Calculated properties

Task: estimate the rev-vdW-DF2 result for a sheet of Zr3NbS8 (space group R-3m) (1 layer).
Answer: density of states within about 0.2 eV of the Fermi energy 0.403 states/eV per atom

Q: What does HSE06 hybrid DFT give for the (110) surface of Zr3Pd5 (space group P4/mmm) (4.9 Å film)?
A: The density of states within about 0.2 eV of the Fermi energy is 0.578 states/eV per atom.

Q: What does r2SCAN meta-GGA give for the (100) surface of TiMn2Ga5 (space group I4/mmm) (3.8 Å film)?
A: The density of states within about 0.2 eV of the Fermi energy is 0.549 states/eV per atom, the spin polarization near EF is -17.88 % and the highest spin moment of any atom is 4.199 μ_B.

Task: estimate the HSE06 hybrid DFT result for C3Ta2V2 (space group No. 12).
Answer: density of states within about 0.2 eV of the Fermi energy 0.383 states/eV per atom

Task: estimate the r2SCAN+rVV10 result for the (101) surface of La2Sc4Ge3O2 (space group I4/mmm) (8.4 Å film).
Answer: density of states within about 0.2 eV of the Fermi energy 0.600 states/eV per atom

Q: What does DFT-LDA give for AsNiTi2 (space group No. 11)?
A: The density of states within about 0.2 eV of the Fermi energy is 0.894 states/eV per atom.

Q: What does BEEF-vdW give for the (110) surface of NbRuCu (space group I4mm) (6.8 Å film)?
A: The density of states within about 0.2 eV of the Fermi energy is 0.831 states/eV per atom.

Q: What does MS1 give for the (100) facet of Co2NiPt (space group No. 139) (slab thickness = 7.2 Å)?
A: The density of states within about 0.2 eV of the Fermi energy is 0.774 states/eV per atom, the spin polarization near EF is -55.56 % and the highest spin moment of any atom is 2.079 μ_B.

Task: estimate the DFT (PBEsol) result for the (100) facet of C3Ti2V (space group No. 139) (slab thickness = 6.0 Å).
Answer: density of states within about 0.2 eV of the Fermi energy 0.519 states/eV per atom

Q: What does r2SCAN meta-GGA give for NiPd2Sb6 (space group No. 162)?
A: The density of states within about 0.2 eV of the Fermi energy is 0.363 states/eV per atom.

Task: estimate the HSE06 hybrid DFT result for NiZn3Zr (space group No. 11).
Answer: density of states within about 0.2 eV of the Fermi energy 0.439 states/eV per atom

Task: estimate the HSE06 hybrid DFT result for the (101) facet of Au2SnSr3 (space group No. 123) (slab thickness = 10.8 Å).
Answer: density of states within about 0.2 eV of the Fermi energy 0.412 states/eV per atom

Q: What does DFT (PBEsol) give for the (100) surface of In4SnTe5 (space group I4/mmm) (8.8 Å film)?
A: The density of states within about 0.2 eV of the Fermi energy is 0.457 states/eV per atom.

Task: estimate the HSEsol result for the (110) facet of IrRu2Si3 (space group No. 123) (slab thickness = 4.2 Å) (remark: doubtful).
Answer: density of states within about 0.2 eV of the Fermi energy 0.369 states/eV per atom

Task: estimate the BEEF-vdW result for AsIn2N (space group No. 26).
Answer: density of states within about 0.2 eV of the Fermi energy 0.063 states/eV per atom

Task: estimate the MS0 result for AgAuCaSr (space group No. 216).
Answer: density of states within about 0.2 eV of the Fermi energy 0.648 states/eV per atom and average band velocity magnitude at EF 6.683 10⁵ m/s

Q: What does DFT (PBEsol) give for a (100)-cut slab of Nb3Ti7 (film thickness ~13 Å, plane indexed on the ordered lattice)?
A: The density of states within about 0.2 eV of the Fermi energy is 1.653 states/eV per atom.

Q: What does MVS give for the (100) facet of AsPU (space group No. 129) (slab thickness = 9.5 Å)?
A: The density of states within about 0.2 eV of the Fermi energy is 0.418 states/eV per atom, the spin polarization near EF is 60.20 % and the highest spin moment of any atom is 2.364 μ_B.

Task: estimate the r2SCAN+rVV10 result for PtNi5 (space group P4/mmm).
Answer: density of states within about 0.2 eV of the Fermi energy 1.287 states/eV per atom, spin polarization near EF -75.08 % and highest spin moment of any atom 0.816 μ_B

Q: What does HSE06 hybrid DFT give for the (010) facet of NiV5 (space group No. 65) (slab thickness = 6.0 Å)?
A: The density of states within about 0.2 eV of the Fermi energy is 1.193 states/eV per atom.

Task: estimate the HSE06 hybrid DFT result for FeZn (space group No. 123).
Answer: density of states within about 0.2 eV of the Fermi energy 0.344 states/eV per atom, spin polarization near EF -37.38 % and highest spin moment of any atom 3.117 μ_B

Task: estimate the TASK result for the (10-10) facet of IrTa3Zr2 (space group No. 194) (slab thickness = 9.5 Å).
Answer: density of states within about 0.2 eV of the Fermi energy 0.953 states/eV per atom

Q: What does DFT (PBEsol) give for the (100) facet of Al5CoCu3 (space group No. 119) (slab thickness = 6.0 Å)?
A: The density of states within about 0.2 eV of the Fermi energy is 0.447 states/eV per atom and the highest spin moment of any atom is 0.000 μ_B.

Task: estimate the HSE06 hybrid DFT result for the (110) facet of IrNbTiV (space group No. 216) (slab thickness = 8.7 Å).
Answer: density of states within about 0.2 eV of the Fermi energy 0.592 states/eV per atom

Task: estimate the OFR2 result for C3Hf2Zr (space group No. 139).
Answer: density of states within about 0.2 eV of the Fermi energy 0.133 states/eV per atom

Task: estimate the DFT (PBEsol) result for a (11-20) film of Pt2PdTe6 (about 10 Å thick ({10-10} on the underlying hexagonal axes), with Se for the outermost Te).
Answer: density of states within about 0.2 eV of the Fermi energy 0.498 states/eV per atom

Task: estimate the HSE06 hybrid DFT result for a (100)-cut slab of Au4InSrZn (approx. thickness 7 Å, Pt instead of the outermost Au).
Answer: density of states within about 0.2 eV of the Fermi energy 0.360 states/eV per atom

Task: estimate the PBEsol+SOC result for the (010) facet of B4RuU (space group No. 65) (slab thickness = 9.3 Å).
Answer: density of states within about 0.2 eV of the Fermi energy 1.060 states/eV per atom

Task: estimate the BLYP result for the (11-20) facet of Ba2Ga3Si (space group No. 187) (slab thickness = 6.5 Å).
Answer: density of states within about 0.2 eV of the Fermi energy 0.719 states/eV per atom

Q: What does HSE06 hybrid DFT give for the (010) facet of Fe5Ni3PdPt (space group No. 38) (slab thickness = 7.2 Å)?
A: The density of states within about 0.2 eV of the Fermi energy is 0.296 states/eV per atom, the spin polarization near EF is -26.82 % and the highest spin moment of any atom is 3.410 μ_B.

Task: estimate the r2SCAN meta-GGA result for a (11-20)-cut slab of SSc2Si (roughly 7 Å in thickness, a {110} face of the cubic parent, outermost scandium substituted with yttrium) (remark: doubtful).
Answer: density of states within about 0.2 eV of the Fermi energy 0.351 states/eV per atom

Q: What does DFT-LDA give for the (110) facet of AsGaInSb (space group No. 99) (slab thickness = 10.8 Å)?
A: The density of states within about 0.2 eV of the Fermi energy is 0.283 states/eV per atom.